First-principles data

Ge–Si bond oxidation in GeH(GeH3)(SiH3)-SiH3 (SiGe cluster model) by aqueous H2O2, 1 M etchant, 3 extra explicit solvent waters, competing path to the lowest found, oxidation in multiple steps
functional: PBE0-D3(BJ)/SMD//B3LYP-D4
remark: this method missed its lab check; ωB97M-V's barriers for Ge and SiGe are far above those from measured etch rates
Δ‡G at 25 °C (greatest increase from the reactants or any preceding local minimum): 117.2 kJ mol⁻¹

Ge-Ge bond breaking by HF in aqueous germanium etching (cluster model Ge(GeH3)(OH)2-GeH3), associative attack at 1 molar etchant, with 6 more water molecules included explicitly
functional: ωB97M-V/SMD//B3LYP-D4
remark: this method missed its lab check; ωB97M-V's barriers for Ge and SiGe are far above those from measured etch rates
Δ‡G at 25 °C (greatest increase from the reactants or any preceding local minimum): 125.0 kJ mol⁻¹
log10 of the Eyring rate constant per bond (s⁻¹) at 25 °C and 1 M etchant: -9.1
log10 of the dilute-limit bimolecular TST rate constant per bond in M⁻¹ s⁻¹ at 25 °C: -9.1

H3O⁺-mediated Si–N hydrolysis in the SiN_x cluster model Si(NHSiH3)(NH2)2-NH2 in aqueous acid, associative attack at 1 molar etchant, with 3 more water molecules included explicitly
functional: ωB97M-V/C-PCM//B3LYP-D4
remark: this method missed its lab check; ωB97M-V's Si-N barriers are far below those from measured etch rates
Gibbs free energy barrier at 25 °C (largest rise from the reactants or any preceding minimum, including off-path minima): 28.5 kJ mol⁻¹

aqueous cleavage of the Si-O bond of Si(OSiH3)2(O⁻)-OSiH3 (a cluster model of SiO2 in an alkali) by HF with H3O⁺, 3 more waters included explicitly, 1 mol dm⁻³ etchant with its components already associated, proceeds associatively
functional: LC-ωPBE-D3(BJ)/SMD//B3LYP-D4
remark: this method missed its lab check
Δ‡G at 25 °C (greatest increase from the reactants or any preceding local minimum): 44.9 kJ mol⁻¹
log10 of the Eyring rate constant per bond (s⁻¹) at 25 °C and 1 M preassociated etchant: 4.9

H3O⁺-promoted acid hydrolysis of the Si-Cl bond of the halogen-etched Si model cluster Si(SiH3)3-Cl in water, with 6 extra water molecules treated explicitly, 1 mol L⁻¹ etchant, direct pathway involving no adduct
functional: LC-ωPBE-D3(BJ)/SMD//B3LYP-D4
remark: this method missed its lab check; probably too high, as the hydronium must stay beside the bond
Δ‡G at 25 °C (greatest increase from the reactants or any preceding local minimum): 48.5 kJ mol⁻¹
log10 of the Eyring rate constant per bond (s⁻¹) at 25 °C and 1 M etchant: 4.3

the aqueous cleavage of the Si-N bond of Si(NHSiH3)2(NH2)-NH2 (a cluster model of silicon nitride) by H2F3⁻, 3 further explicit waters, etchant at 1 mol/L, associative path
functional: PBE0-D3(BJ)/SMD//B3LYP-D4
remark: this method missed its lab check; another path, with a much lower barrier, may be taken instead; a deeper minimum may come first, from which it would be higher; ωB97M-V's Si-N barriers are far below those from measured etch rates
Δ‡G at 25 °C (greatest increase from the reactants or any preceding local minimum): 25.5 kJ mol⁻¹
log10 of the Eyring rate constant per bond (s⁻¹) at 25 °C and 1 M etchant: 8.3

the aqueous cleavage of the Hf-O bond of Hf(OH)3-OZr(OH)3 (a cluster model of doped or mixed HfO2) by HCl, 3 further explicit waters, etchant at 1 mol/L, its parts already together, a path on which the metal first binds the new group
functional: ωB97M-V/SMD//B3LYP-D4
remark: this method missed its lab check; the metal has fewer neighbors than in many solids, so may react far more easily than its film; the metal may hold too few waters; ωB97M-V's barriers on metals are below measured ones; forms with a further bridge, which can be much lower, were left out
Δ‡G at 25 °C (greatest increase from the reactants or any preceding local minimum): 58.0 kJ mol⁻¹
log10 of the Eyring rate constant per bond (s⁻¹) at 25 °C and 1 M preassociated etchant: 2.6

the aqueous cleavage of the Si-N bond of SiF3-N(SiH3)2 (a cluster model of silicon nitride) by OH⁻, 2 further explicit waters, etchant at 1 mol/L, associative path
functional: r²SCAN-D4/SMD//B3LYP-D4
remark: this method missed its lab check; ωB97M-V's Si-N barriers are far below those from measured etch rates
Δ‡G at 25 °C (greatest increase from the reactants or any preceding local minimum): 68.1 kJ mol⁻¹
log10 of the Eyring rate constant per bond (s⁻¹) at 25 °C and 1 M etchant: 0.9

HF2⁻ cleavage of Si-O in Si(CF3)(OH)2-OSiH3(aq), a cluster model of a low-κ film or a silane monolayer, associative attack at 1 molar etchant, with 3 more water molecules included explicitly
functional: ωB97M-V/SMD//B3LYP-D4
remark: this method missed its lab check
Δ‡G at 25 °C (greatest increase from the reactants or any preceding local minimum): 32.1 kJ mol⁻¹
log10 of the Eyring rate constant per bond (s⁻¹) at 25 °C and 1 M etchant: 7.2

the aqueous oxidation of the In-As bond of In(OH)2(H2O)-AsH2 (a cluster model of InAs) by Cl2, 3 further explicit waters, etchant at 1 mol/L, multistep oxidation
functional: ωB97M-V/SMD//B3LYP-D4
remark: this method missed its lab check; another path, with a much lower barrier, may be taken instead; rough, as its top isn't a saddle; the metal has fewer neighbors than in many solids, so may react far more easily than its film; the metal may hold too few waters; ωB97M-V's barriers on metals are below measured ones
Δ‡G at 25 °C (greatest increase from the reactants or any preceding local minimum): 5.9 kJ mol⁻¹
log10 of the Eyring rate constant per bond (s⁻¹) at 25 °C and 1 M etchant: 11.8

the aqueous cleavage of the Si-N bond of Si(OH)3-NHSi(OH)3 (a cluster model of silicon nitride) by H3PO4, 3 further explicit waters, etchant at 1 mol/L, an alternative to the lowest path found, associative path
functional: ωB97M-V/SMD//B3LYP-D4
remark: this method missed its lab check; ωB97M-V's Si-N barriers are far below those from measured etch rates
Δ‡G at 25 °C (greatest increase from the reactants or any preceding local minimum): 34.2 kJ mol⁻¹

NH2O⁻-mediated Si–Ge bond scission in the SiGe model cluster SiH(OH)2-GeH3 in water, associative attack at 1 molar etchant, with 3 more water molecules included explicitly
functional: LC-ωPBE-D3(BJ)/SMD//B3LYP-D4
remark: this method missed its lab check; ωB97M-V's barriers for Ge and SiGe are far above those from measured etch rates
Δ‡G at 25 °C (greatest increase from the reactants or any preceding local minimum): 45.5 kJ mol⁻¹
log10 of the Eyring rate constant per bond (s⁻¹) at 25 °C and 1 M etchant: 4.8

Si–N scission by 2 HF(aq) in the Si(CH3)2(NH2)-NHSiH3 cluster representing SiCN, 3 more waters included explicitly, 1 mol dm⁻³ etchant with its components already associated, proceeds associatively
functional: PBE0-D3(BJ)/SMD//B3LYP-D4
remark: this method missed its lab check; ωB97M-V's Si-N barriers are far below those from measured etch rates
Δ‡G at 25 °C (greatest increase from the reactants or any preceding local minimum): 38.4 kJ mol⁻¹
log10 of the Eyring rate constant per bond (s⁻¹) at 25 °C and 1 M preassociated etchant: 6.1

aqueous-phase Si–N bond breaking by HF in silicon nitride modeled by the Si(OH)3-NH2 cluster, no further explicit solvent waters, etchant at 1 M, associative pathway
functional: PBE0-D3(BJ)/SMD//B3LYP-D4
remark: this method missed its lab check; ωB97M-V's Si-N barriers are far below those from measured etch rates
Δ‡G at 25 °C (greatest increase from the reactants or any preceding local minimum): 24.1 kJ mol⁻¹
log10 of the Eyring rate constant per bond (s⁻¹) at 25 °C and 1 M etchant: 8.6

H3PO4 pathway for Si–O cleavage of the SiO_xN_y model cluster Si(OH)3-OSi(NH2)3 in water, associative attack at 1 molar etchant, with 3 more water molecules included explicitly
functional: LC-ωPBE-D3(BJ)/SMD//B3LYP-D4
remark: this method missed its lab check
Δ‡G at 25 °C (greatest increase from the reactants or any preceding local minimum): 61.7 kJ mol⁻¹
log10 of the Eyring rate constant per bond (s⁻¹) at 25 °C and 1 M etchant: 2.0

Ge-O bond rupture in the SiGe-oxide model cluster Ge(OH)3-OSiH3 by the F⁻ anion in aqueous media, associative attack at 1 molar etchant, with 6 more water molecules included explicitly
functional: r²SCAN-D4/SMD//B3LYP-D4
remark: this method missed its lab check
Δ‡G at 25 °C (greatest increase from the reactants or any preceding local minimum): 46.7 kJ mol⁻¹
log10 of the Eyring rate constant per bond (s⁻¹) at 25 °C and 1 M etchant: 4.6

the aqueous oxidation of the Si-H bond of Si(OH)3-H by H2O2 with HCl, 3 further explicit waters, etchant at 1 mol/L, its parts already together, multistep oxidation
functional: PBE0-D3(BJ)/SMD//B3LYP-D4
remark: this method missed its lab check
Δ‡G at 25 °C (greatest increase from the reactants or any preceding local minimum): 95.8 kJ mol⁻¹
log10 of the Eyring rate constant per bond (s⁻¹) at 25 °C and 1 M preassociated etchant: -4.0

Si–C bond cleavage of Si(OH)2F–CH2SiH3, a SiC/SiCO cluster model, by two HF in aqueous solution, 3 more waters included explicitly, 1 mol dm⁻³ etchant with its components already associated, proceeds associatively
functional: r²SCAN-D4/SMD//B3LYP-D4
remark: this method missed its lab check; B3LYP-D4 and ωB97M-V disagree, so the saddle may be misplaced
Δ‡G at 25 °C (greatest increase from the reactants or any preceding local minimum): 123.0 kJ mol⁻¹
log10 of the Eyring rate constant per bond (s⁻¹) at 25 °C and 1 M preassociated etchant: -8.8

the aqueous cleavage of the Si-Sb bond of SiH2(OH)-SbH2 (a cluster model of antimony-doped silicon) by HF2⁻ with NH4⁺, 3 further explicit waters, etchant at 1 mol/L, its parts already together, associative path
functional: ωB97M-V/SMD//B3LYP-D4
remark: this method missed its lab check
Δ‡G at 25 °C (greatest increase from the reactants or any preceding local minimum): 48.7 kJ mol⁻¹
log10 of the Eyring rate constant per bond (s⁻¹) at 25 °C and 1 M preassociated etchant: 4.3

H3O⁺-mediated Si–N hydrolysis in the SiN_x cluster model SiF3-NHSiF3 in aqueous acid, associative attack at 1 molar etchant, with 3 more water molecules included explicitly
functional: ωB97M-V/C-PCM//B3LYP-D4
remark: this method missed its lab check; probably too high, as the hydronium must stay beside the bond; ωB97M-V's Si-N barriers are far below those from measured etch rates
Δ‡G at 25 °C (greatest increase from the reactants or any preceding local minimum): 69.0 kJ mol⁻¹
log10 of the Eyring rate constant per bond (s⁻¹) at 25 °C and 1 M etchant: 0.7

Si–O bond cleavage by aqueous OH⁻ in the low-k organosilicate cluster model Si(CH3)F2-OSiH3, associative attack at 1 molar etchant, with 3 more water molecules included explicitly
functional: PBE0-D3(BJ)/SMD//B3LYP-D4
remark: this method missed its lab check
Δ‡G at 25 °C (greatest increase from the reactants or any preceding local minimum): 43.3 kJ mol⁻¹
log10 of the Eyring rate constant per bond (s⁻¹) at 25 °C and 1 M etchant: 5.2

the aqueous cleavage of the Si-Si bond of SiF2-Si on an edge of a ten-atom cage cut from silicon and capped with H, as on a (100) face (a cluster model of silicon) by HF with H3O⁺, 3 further explicit waters, etchant at 1 mol/L, its parts already together, an alternative to the lowest path found, associative path
functional: LC-ωPBE-D3(BJ)/SMD//B3LYP-D4
remark: this method missed its lab check
Δ‡G at 25 °C (greatest increase from the reactants or any preceding local minimum): 117.3 kJ mol⁻¹

the aqueous cleavage of the Si-O bond of Si(CH2CH2CF3)(OH)2-OSiH3 (a cluster model of a low-k film or a silane's monolayer) by water (helped by H3PO4), 3 further explicit waters, etchant at 1 mol/L, associative path
functional: LC-ωPBE-D3(BJ)/SMD//B3LYP-D4
remark: this method missed its lab check
Δ‡G at 25 °C (greatest increase from the reactants or any preceding local minimum): 94.7 kJ mol⁻¹
log10 of the Eyring rate constant per bond (s⁻¹) at 25 °C and 1 M etchant: -3.8

aqueous cleavage of the Si-H bond of Si-H at a corner of a ten-atom cage cut from silicon and capped with H, as on a (111) face (a cluster model of silicon) by OH⁻ with N(CH3)4⁺, 3 more waters included explicitly, 1 mol dm⁻³ etchant with its components already associated, proceeds associatively, not by the lowest path found
functional: LC-ωPBE-D3(BJ)/SMD//B3LYP-D4
remark: this method missed its lab check
Δ‡G at 25 °C (greatest increase from the reactants or any preceding local minimum): 81.7 kJ mol⁻¹